Q: What does HSE06 hybrid DFT give for an O vacancy (charge +1; the missing O was bonded to 2 In and 1 Zn; nearest metals In at 1.9 Å, In at 1.9 Å, Zn at 2.9 Å, Zn at 3.4 Å and Ga at 3.6 Å) in amorphous InGaZnO4 (remark: not checked against measurements; a learned potential made the glass)?
A: The E(q) − [E(q+1) + E(q−1)]/2 (positive means charge state q is never stable) is 0.40 eV.

Q: What does r2SCAN+rVV10 give for GaMe3 adsorbed on α-cristobalite SiO2(101) with 4.9 single silanols per nm² (undissociated, 0.61 molecules/nm²)?
A: The net atoms-in-molecules (Bader) charge on the adsorbate is 0.00 e and the adsorbate-induced shift of the vacuum level is 0.01 eV.

Task: estimate the r2SCAN on r2SCAN+rVV10 geometries result for a W atom (in Cl4W; bonded to 4 Cl, and to 3 Ru of the surface) of the adsorbed product of the step WCl5 → WCl4* + Cl* on clean Ru(0001) (coverage = 0.99/nm2) (remark: the product may have lower forms).
Answer: initial-state Bader charge of W (no core hole) 1.55 e, Bader charge on W in the core-hole state, including the charge of the hole 1.12 e, local spin magnetic moment on W in the ground state 0.00 μ_B, μ_spin(W) with the core hole -0.49 μ_B and Bader electron gain ΔN of the adsorbate in response to core ionization (overestimates the transferred charge) 1.25

Task: estimate the transition-state theory on rev-vdW-DF2//r2SCAN+rVV10 result for the reaction O-H* + Hf(NMe2)4 → O-Hf(NMe2)3* + HNMe2 (Hf(NMe2)4 = tetrakis(dimethylamido)hafnium) on amorphous HfO₂ surface with an OH density of 6.7 nm⁻² (surface cell area 1.19 nm², p = 10 Pa) (remark: this method missed its lab check on sticking probabilities; a lower path may exist; includes a rearrangement of the surface; one patch of a glass that a learned potential made; with estimated vibrations).
Answer: log10(r_net / s⁻¹) per site at 150 °C, competing reactions neglected 4.1, log10(r_net / s⁻¹) per site at 250 °C, competing reactions neglected 4.1, log10(r_net / s⁻¹) per site at 350 °C, competing reactions neglected 3.9 and log10(r_net / s⁻¹) per site at 450 °C, competing reactions neglected 2.7

Q: What does r2SCAN+rVV10 give for the etch step (*Si)SiF3 → *SiF + SiF2(g) (SiF2 leaving; once the site has reacted with 2 HF) on H-terminated Si(100)-(2×1), one H per dimer atom (1.18 nm² supercell)?
A: The product-state length of the new Si-F bond is 1.62 Å.

Q: What does optB88-vdW//r2SCAN+rVV10 give for Mo(C6H6)2 adsorbed on a full inhibitor layer of acetylacetone (enol) (bound by Hacac → C5H7O2* + ½ H2; 3.3 per nm²), less one molecule per cell, on clean Mo(110) (surface cell area 1.54 nm²) (remark: not checked against measurements; a structure isn't fully relaxed)?
A: The molecular adsorption energy, E(surface + molecule) − E(surface) − E(molecule) is -0.93 eV.